Simulation summary

crystal & system & method & remark & ligand-uptake reaction energy [eV] \\
\hline
HfF4(-111) & reaction Hf(C2H5)2* + F* + Zn(C2H5)2(g) → Hf(C2H5)3* + ZnF(C2H5)(g) at a top Hf atom (originally bonded to 6 F), 1.78 nm² cell & RPBE//r2SCAN+rVV10 & not checked against measurements & 1.83 \\
α-AlF$_3$(01$\bar{1}$2) at its sixfold-coordinated site & reaction Al* + PMe3(g) → Al(PMe3)* at a top Al atom (originally bonded to 6 F), periodic surface cell, 1.92 nm² in area & ωB97M-V//r2SCAN+rVV10 & not checked against measurements; a state may be metastable & -1.73 \\
fluorinated m-ZrO$_2$($\bar{1}$11) with 18.0 F/nm² & reaction Zr(HCOO)3* + F* + HCOOH(g) → Zr(HCOO)4* + HF(g) at a top Zr atom (originally bonded to 6 F; already out on the surface, 6.4 Å from its lattice site), with surface reconstruction, 1.33 nm² surface cell & ωB97M-V//r2SCAN+rVV10 & not checked against measurements; includes a rearrangement of the surface; the last uptake includes an O atom's return to its site; the surface has many rebuilt forms, and lower ones may exist; the surface is metastable, as it has a lower form & -0.22 \\
GaN(0001) with 3 Cl per 4 outermost Ga atoms & reaction GaH* + Cl* + H2(g) → GaH2* + HCl(g) at a top Ga atom (originally bonded to 3 N and 2 Cl), periodic surface cell, 1.05 nm² in area & ωB97M-V//r2SCAN+rVV10 & not checked against measurements; a state may be metastable; the polar slab has an unscreened field & 4.21 \\
GaF$_3$(01$\bar{1}$2) at its fivefold site & reaction Ga(tfac)2* + F* + Htfac(g) → Ga(tfac)3* + HF(g) (tfac = trifluoroacetylacetonate) at a top Ga atom (originally bonded to 5 F), periodic surface cell, 2.01 nm² in area & HSE06-D3(BJ)//r2SCAN+rVV10 & not checked against measurements; a state may be metastable & 1.08 \\
MgCl2(10-14) & reaction Mg(PF3)* + PF3(g) → Mg(PF3)2* at a top Mg atom (originally bonded to 5 Cl), 1.56 nm² cell & r2SCAN+rVV10 & not checked against measurements; a state may be metastable & 0.44 \\
clean Sc$_2$O$_3$(111) surface of the bixbyite phase & reaction Sc(Me2amd)* + H(Me2amd)(g) → Sc(Me2amd)2* + H* (on O) (Me2amd = N,N'-dimethylacetamidinate) at a top Sc atom (originally bonded to 5 O), periodic surface cell, 1.67 nm² in area & r2SCAN+rVV10 & not checked against measurements; a state may be metastable & -0.48 \\
NiCl$_2$(10$\bar{1}$4) with a single NiCl$_2$ unit added & reaction Ni(NMe2)* + Cl* + HNMe2(g) → Ni(NMe2)2* + HCl(g) at the added Ni atom (originally bonded to 4 Cl), periodic surface cell, 1.44 nm² in area & rev-vdW-DF2//r2SCAN+rVV10 & not checked against measurements; its electronic state is in doubt & 0.34 \\